| crystal | space group | system | theory | remark | result |
|---|---|---|---|---|---|
| HfSn₂PtS₈ | C2/m | biaxially strained by -3% in the (100) plane | DFT (PBEsol) | - | strain-induced change in total energy 9.564 meV atom⁻¹; average of the two in-plane principal stresses (tension taken as positive) -2.491 GPa |
| hcp Ru | P6₃/mmc | uniaxial strain ∥ [0001]: +1.5% | HSE06 hybrid DFT | doubtful | strain-induced change in total energy 6.279 meV atom⁻¹ |
| AlB₂P₂As | I-4m2 | biaxially strained by -1% in the (001) plane | r2SCAN meta-GGA | - | strain-induced change in total energy 2.504 meV atom⁻¹; average of the two in-plane principal stresses (tension taken as positive) -2.628 GPa |
| Ga₃P₂As | I-4m2 | biaxially strained by -1% in the (001) plane | PET-OMat-S (machine-learned potential) | - | strain-induced change in total energy 1.679 meV atom⁻¹; average of the two in-plane principal stresses (tension taken as positive) -1.253 GPa |
| In₂Al₃N₅ | R-3m | +2% strain along the [11-20] axis, no transverse cell relaxation | PET-OMAD-S (machine-learned potential) | - | strain-induced change in total energy 5.110 meV atom⁻¹; uniaxial tensile stress (negative in compression) 8.177 GPa |
| ω-Ti | - | +1.5% strain along the [0001] axis, no transverse cell relaxation | GFN1-xTB (tight binding) | - | strain-induced change in total energy 4.541 meV atom⁻¹; uniaxial tensile stress (negative in compression) 3.489 GPa |
| GaAl₃N₄ | R-3m | -3% biaxial (0001) strain at constant perpendicular cell length | DFT (PBEsol) | - | strain-induced change in total energy 36.48 meV atom⁻¹; average of the two in-plane principal stresses (tension taken as positive) -24.18 GPa |
| InGa3PSb3 | P3m1 | +1% uniaxial strain along [0001] | r2SCAN+rVV10 | - | strain-induced change in total energy 1.026 meV atom⁻¹; uniaxial tensile stress (negative in compression) 1.180 GPa |
| K₂Li₂SeTe | P4mm | uniaxial strain ∥ [110]: +2.4% | r2SCAN meta-GGA | - | strain-induced change in total energy 1.947 meV atom⁻¹; uniaxial tensile stress (negative in compression) 0.934 GPa |
| MgHgZnCdTe₄ | Cm | biaxially strained by -1% in the (010) plane | PBEsol+D3 | - | strain-induced change in total energy 1.113 meV atom⁻¹; average of the two in-plane principal stresses (tension taken as positive) -0.545 GPa |
| Cu₂ZnSiS₂Se₂ | Fmm2 | biaxially strained by -3% in the (001) plane | r2SCAN meta-GGA | - | strain-induced change in total energy 11.54 meV atom⁻¹; average of the two in-plane principal stresses (tension taken as positive) -3.255 GPa |
| SrSnF₆ | P312 | under +1.8% shear between [11-20] and [1-100] | r2SCAN meta-GGA | - | strain-induced change in total energy 0.099 meV atom⁻¹; shear stress component 0.105 GPa |
| TeO2 | Fdd2 | -1% uniaxial strain along [010] | r2SCAN meta-GGA | - | strain-induced change in total energy 0.640 meV atom⁻¹; uniaxial tensile stress (negative in compression) -1.199 GPa |
| tetragonal PdO | P4₂/mmc | uniaxial strain ∥ [001]: +1% | optB86b-vdW | - | strain-induced change in total energy 0.632 meV atom⁻¹; uniaxial tensile stress (negative in compression) 1.723 GPa |
| Cu₃Sc₃SiSe₈ | P-4 | -3.6% biaxial (001) strain at constant perpendicular cell length | PET-OMAD-S (machine-learned potential) | - | strain-induced change in total energy 21.37 meV atom⁻¹; average of the two in-plane principal stresses (tension taken as positive) -4.269 GPa |
| LiAgAl2Se4 | I-42m | +5.4% shear strain between [110] and [001] | DFT (PBEsol) | - | strain-induced change in total energy 4.110 meV atom⁻¹; shear stress component 1.050 GPa |